Simulation summary

compound, symmetry, system, functional, mean density of states in a window of roughly ±0.4 eV centred on EF [states/eV per atom], spin polarization P close to the Fermi level [%], total magnetization of the cell [Bohr magnetons], largest on-site spin moment [Bohr magnetons]
ZrMnGa5, P4/mmm, "neutral V_Ga defect (12-fold site), supercell size: 28 atoms", DFT-PBEsol, 0.517, -36.75, 6.269, 1.708